Crystal; Space group; Case; Theory; Remark; Result
MgO; -; B_Mg, charge 0, spin 1/2, about C3v symmetry, nucleus: B with 3 O at 1.53 Å and 3 Mg at 2.53 Å, part of the defect and with the most spin; DFT-HSE06; in a test radical the isotropic part was over 25% off the all-electron value; "¹¹B Fermi contact term A_iso 671 MHz; ¹¹B anisotropic hyperfine constant b (A∥ = a + 2b) 38.1 MHz"
gas-phase dissociative electron attachment e⁻ + GeMe3(acac) → GeMe3⁻ + acac; -; acac: acetylacetonato; ωB97M-V//ωB97X-D3(BJ); not checked against measurements; thermochemical reaction threshold ΔE(0 K) 2.14 eV
pair of neutral Ge and Sb atoms in vacuum; -; lowest electronic state found, relative to the separate atoms; scalar-relativistic ωB97M-V; not checked against measurements; interatomic potential at 2.2 Å -2.017 eV
a polycrystalline fcc Au interconnect line with a 1 nm nonconducting liner; -; trench twice as deep as wide, 295 K, diffuse walls, grain length three times the conductor's width; r²SCAN + a Boltzmann-Landauer line model; "not checked against measurements; some of the line model's inputs missed their lab checks; the functionals differ widely on the bulk resistivity; the grain boundaries' resistance may not be converged; the grain boundaries' resistance may depend on the cell"; resistance per unit length for a 12 nm wide trench 411 Ω/μm
wurtzite AlN with Mg on 8.33% of the cation sites and Hf on 8.33% of the cation sites; -; (0001) film at -3% biaxial strain, one quasi-random Al40Mg4Hf4N48 cell; DFT-r2SCAN; the same calculation in r2SCAN+rVV10 missed its lab check; thickness coupling coefficient kt² 4.3 %
Si(111):H (one H per top-layer Si); -; reaction Si-H* + BCl3 → Si-BCl2* + HCl (ligand exchange on a hydrogen-ended surface), 1.15 nm² cell; transition-state theory on r²SCAN+rVV10; not checked against measurements; "log10(r/s⁻¹) per free site from the gas at 1 Torr and 100 °C -16.2; log10(r/s⁻¹) per free site from the gas at 1 Torr and 200 °C -12.4; log10(r/s⁻¹) per free site from the gas at 1 Torr and 300 °C -9.9; log10(r/s⁻¹) per free site from the gas at 1 Torr and 400 °C -8.0; log10 k for the surface reaction of the adsorbed reactant (k in s⁻¹, 100 °C) -8.2; log10 k for the surface reaction of the adsorbed reactant (k in s⁻¹, 200 °C) -3.9"
amorphous Ta2O5 with 4.7 OH per nm²; -; bis(2,4-dimethylpentadienyl)ruthenium adsorbed, 1.27 nm² cell; transition-state theory on rev-vdW-DF2//r²SCAN+rVV10; "not checked against measurements; one patch of a glass that a learned potential made; the slab has a lower form"; "molecular desorption activation energy from the local Arrhenius slope at 250 °C 0.99 eV; base-10 logarithm of the rate constant for desorption of the intact molecule in s⁻¹ at 150 °C 6.5; base-10 logarithm of the rate constant for desorption of the intact molecule in s⁻¹ at 250 °C 8.8; base-10 logarithm of the rate constant for desorption of the intact molecule in s⁻¹ at 350 °C 10.3; base-10 logarithm of the rate constant for desorption of the intact molecule in s⁻¹ at 450 °C 11.4"
ferroelectric orthorhombic HfO2; -; C_O, in its lowest form at each charge; DFT-HSE06; "the supercell may bias an open shell's anisotropy; a charge isn't stable at this strain; not checked against measurements"; "Fermi level above EV at which the stable charge state changes between +1 and -1, for a hydrostatic volume change of +1.5% 3.069 eV; ε(+1/-1) − E_VBM at +2% biaxial (001) strain 3.199 eV"
the reaction MoO2Cl2* → MoO2Cl* + Cl* on Si-terminated tetragonal MoSi2(112) precovered with 7.3 O per nm²; -; 1.24 nm² cell; rev-vdW-DF2; "this method missed its lab check on clean surfaces' barriers; the layer has a lower arrangement that the search missed; the surface itself rearranges; may include a further rebuilding of the surface"; ETS relative to the gas-phase reactant -3.15 eV
gaseous Hf(NH2)2; -; name: diamidohafnium; binary-encounter-Bethe (BEB) theory on Hartree-Fock orbitals with an ωB97M-V threshold; "not checked against measurements; Hartree-Fock's electronic state may differ from DFT's; the spin-orbit correction may lower a closed shell slightly too much"; "maximum total EI cross section 10.8 Å²; electron energy at which the ionization cross section peaks 63 eV"
O interstitial in amorphous InGaZnO4 (cooling rate 270 K/ps); -; charge -1, with O bonded to Ga at 2.05 Å, In at 2.24 Å, Ga at 2.29 Å, In at 2.40 Å; DFT-r2SCAN; a learned potential made the glass; Bader charge of that O -1.03 e
α-cristobalite SiO2(101) with 4.9 single silanols per nm²; -; "reaction O-Zr(C5H5)(NMe2)2* + NH2 → O-Zr(C5H5)(NMe2)(NMeCH2)* + NH3 (hydrogen abstraction by a radical; following O-H* + ZrCp(NMe2)3 → O-Zr(C5H5)(NMe2)2* + HNMe2; the grafted Zr is bonded to one O of the surface), 1.63 nm² cell"; transition-state theory on RPBE//r²SCAN+rVV10; "not checked against measurements; depends by tenths of an eV on whether the radical is hydrogen-bonded; depends on whether the radical takes a hydrogen bond"; "log10(r/s⁻¹) per free site from the gas at 1 Torr and 100 °C 3.9; log10(r/s⁻¹) per free site from the gas at 1 Torr and 200 °C 3.8; log10(r/s⁻¹) per free site from the gas at 1 Torr and 300 °C 3.7; log10(r/s⁻¹) per free site from the gas at 1 Torr and 400 °C 3.7"
LaRu4Sb12; Im-3; r2SCAN structure; LAK; -; vF (Fermi-surface average) 2.70 ×10⁵ m/s
bare Ru(0001); -; ordered monolayer of the carboxylic acid C3H6O2 (R-COOH → RCOO* + ½ H2, R = ethyl), 4.54 molecules per nm², 2 per cell; BEEF-vdW on rev-vdW-DF2 geometries; not checked against measurements; "ΔE_rxn per molecule (vs uncoated surface + gas, negative if favourable) -1.15 eV; WF of the uncoated surface 5.23 eV"
the aqueous cleavage of the Si-O bond of Si(OSiH3)(OH)2-OSiH3 (a cluster model of SiO2) by H2O2 (keeping its O-O bond); -; 3 further explicit waters, etchant at 1 mol/L, associative path; PBE0-D3(BJ)/SMD//B3LYP-D4; this method missed its lab check; "reactant-complex free energy at 25 °C, referenced to the free reactants 16.4 kJ mol⁻¹; Gibbs energy of activation for TS1 measured from the separated reactants (Si-O formation and H transfer, 25 °C) 72.0 kJ mol⁻¹; Gibbs free energy at 25 °C of adduct intermediate Int1 referenced to the infinitely separated reactants 68.3 kJ mol⁻¹; relative free energy of the second transition structure (H transfer) at 25 °C, with the sum of the isolated reactants set to zero 81.0 kJ mol⁻¹; ΔG of the second intermediate vs. separated reactants (adduct, 25 °C) 82.2 kJ mol⁻¹; ΔG(TS3, Si–O cleavage) vs. separated reactants at 25 °C 86.3 kJ mol⁻¹"
amorphous 1:3:2 indium-gallium-zinc oxide; -; O atom (bonded to 1 In and 2 Ga at 1.84 to 2.12 Å), defect-free, quenched sample 5; DFT-r2SCAN; "such values missed their lab check; a learned potential made the glass"; "¹⁷O quadrupole coupling C_Q (eQV_zz/h) 6.03 MHz; electric-field-gradient (EFG) asymmetry η 0.29"
polar orthorhombic (space group No. 29) HfO2 with Sn on 3.12% of cation sites and uncompensated V_O on 1.56% of the O sublattice; -; stress-free, one quasi-random Hf31SnO63 cell; r²SCAN+rVV10; not checked against measurements; "unit-cell edge length a 5.241 Å; cell parameter b 5.009 Å; c-axis length 5.053 Å"
unsupported 6-cation-layer HfO2 (101) slab cleaved from the tetragonal P42/nmc phase; -; indexed on a 3.6 × 3.6 × 5.2 Å cell, bare, doped with 2 Sc for Hf and 1 O vacancy per 45 Å² cell, dopants in the outermost cation layer; r²SCAN+rVV10; "not checked against measurements; includes the doped film's leaving its phase"; "average effective coordination number of Sc 5.5; average nearest-neighbor bond length of Sc 2.149 Å; average Bader charge on the scandium atoms 2.12 e; minimum Sc–Sc separation 3.49 Å; d_min(Sc–V_O) 2.35 Å; bond-vector change averaged over bonds far from the dopants 0.49 Å"
Y dopant on the Al sublattice at the (10-10)-plane 180° domain wall in wurtzite AlN; -; the zigzag inversion boundary IDB*, charge 0, one defect per 185 Å² of wall, wall moving held flat; HSE06 on r²SCAN+rVV10 geometries; not checked against measurements; "easier-direction activation barrier for a domain-wall step across the defect 5.866 eV; activation energy for the domain wall to step through the defect (harder direction) 6.047 eV; largest overall uphill energy for the domain wall to get past the defect, easier of the two directions 6.043 eV; maximum cumulative energy rise as the domain wall passes the defect, harder direction 6.047 eV; domain-wall motion barrier without the defect, for the same wall area 5.947 eV"
zincblende Si0.5Ge0.5; -; Pd_Si, an ordered alloy, net spin 1 μB at charge -1 and 0 μB at charge -2; DD-r²SCAN; the spin is unsure; "mass-weighted displacement ΔQ between charge states -1 and -2 3.24 amu^½ Å; peak atomic displacement for the -1/-2 charge-state pair 0.20 Å"
PtAl2; Fm-3m; 0.2 at.% excess Al; RPBE + dilute-defect thermodynamics; "the same calculation in r2SCAN missed its lab check on diffusion in compounds; a lower path may exist"; "effective activation energy for Pt vacancy-mediated diffusion at 300 °C (formation + migration) 3.41 eV; apparent diffusion activation energy at 300 °C, Al antisite–vacancy complex mechanism, formation plus migration 2.89 eV; apparent diffusion activation energy at 300 °C, Pt antisite–vacancy complex mechanism, formation plus migration 6.59 eV"
wurtzite-structure GaN with 8.33% of its cation sites occupied by Sc; -; (0001) film at 0% biaxial strain, one quasi-random Ga44Sc4N48 cell, uniform polarization reversal through the layered hexagonal structure; DFT-PBEsol; not checked against measurements; "barrier height for polarization switching 488.6 meV per formula unit; ΔE between final and initial polarization states, E_final − E_initial, with dopants kept on their original sites 0.0 meV per formula unit"
NbCl5* → NbCl4* + Cl* on the Si-terminated NbSi2(10-12) surface; -; -; rev-vdW-DF2; "this method missed its lab check; the surface itself rearranges; it probably has a faster way to split"; "Ea from the adsorbed reactant 0.36 eV; ETS relative to the gas-phase reactant -2.22 eV"
CH3 on Rh(111); -; 1.01 nm² cell; RPBE//rev-vdW-DF2; -; integral adsorption energy per adsorbate at 9.9 nm⁻² (negative if bound) -1.05 eV
hydroxylated m-ZrO2(-111) with 4.5 × 10¹⁴ bridging OH/cm²; -; "reaction [C2H5O]* + Hf(NMe2)4 → NMe2* + [C2H5O]Hf(NMe2)3 (Hf(NMe2)4 = tetrakis(dimethylamido)hafnium) at a full inhibitor layer of ethanol (bound by EtOH + OH* → C2H5O* + H2O; 4.5 per nm²), 1.33 nm² cell"; r²SCAN+rVV10; "not checked against measurements; other bonds change too"; "energy of the adsorbed products relative to the separated reactants 0.09 eV; reaction energy between isolated reactants and isolated products 0.55 eV"
SiF3(ads) on clean Cu(111); -; coverage 1.14 per nm², intact; r²SCAN+rVV10; -; "closest bonding distance of adsorbate Si to surface Cu 2.26 Å; largest change in silicon-fluorine bond length on adsorption 0.024 Å"
hexagonal MoP; -; r2SCAN structure; r²SCAN + SOC + Boltzmann transport with a constant relaxation time; "the same calculation in r2SCAN missed its lab check on Hall coefficients for a constant mean free path; the mean Hall coefficient's sign depends on the scattering that is assumed"; "ordinary RH (B ∥ a, B → 0, 295 K) 0.994 ×10⁻¹⁰ m³/C; ordinary Hall resistivity per unit field ρH/B at 295 K for weak B along c (negative for electron-like conduction) -3.17 ×10⁻¹⁰ m³/C; orientationally averaged weak-field ordinary Hall coefficient at 295 K -0.394 ×10⁻¹⁰ m³/C"
Ag; Fm-3m; Cu_Ag–In_Ag defect pair, 108-site supercell, 2.87 Å apart, on lattice sites 2.90 Å apart, sharing 4 host neighbours; DFT-r2SCAN; this method missed its lab check on indium's pairs in Cu and Ag; binding energy Eb (positive values indicate an attractive interaction) 0.030 eV
oxygen-vacancy–nitrogen complex near the interface of an amorphous HfO2 film on amorphous InGaZn4O7; -; 2.7 Å into the amorphous InGaZn4O7 from interface 1; DFT-r2SCAN; "one site in one model; a metastable level in HSE06; the glass itself may hold the carrier; the same calculation in HSE06 missed its lab check"; +1/0 trap level above the valence band edge of amorphous InGaZn4O7 0.47 eV
ZrSi; Cmcm; Zr_i; r²SCAN + transition-state theory with r²SCAN vibrations; "this method missed its lab check on diffusion in compounds; its lowest form is Zr on Si's site plus Si interstitial; a lower path may exist"; log₁₀ of the defect's own diffusivity parallel to b (cm²/s, not multiplied by defect concentration) at 300 °C -15.4
TiO2/SiO2 superlattice (rutile phase, (110) stacking); -; 1 and 3 cation planes in turn, stress-free, space group Pmm2, the ideal rutile cell's axes a ≤ b, single domain at 0 K and fixed strain; r²SCAN+rVV10 with PBEsol's Born charges and ε∞; "this method missed its lab check; undoped rutile TiO2 comes out much too soft"; "average static dielectric constant 18.5; out-of-plane static relative permittivity 16.5; static relative permittivity along the a axis 18.3; static dielectric constant along b 18.3; total (ionic + electronic) dielectric constant in the c direction 19.0"
orthorhombic HfO2(100) on amorphous SiO2; -; "added O atom (bonded to 1 Si at 1.59 Å and 1 Hf at 2.06 Å with an angle of 98°; 0.6 Å into the amorphous SiO2 from the interface) at interstitial O (charge -2; 0.6 Å into the amorphous SiO2 from the interface) in a stack"; PBEsol ΔSCF on HSE06 geometries; "atoms' shifts narrowly missed their lab check; one small model of the interface; includes this model's interface dipole"; "core-level O 1s binding-energy shift (relative to the mean line inside the orthorhombic HfO2 without the defect) -1.00 eV; initial-state part of the O 1s shift (relative to the mean line inside the orthorhombic HfO2 without the defect) -1.72 eV; total minus initial-state O 1s binding-energy shift, both referenced to the average inside orthorhombic HfO2 without the defect 0.72 eV"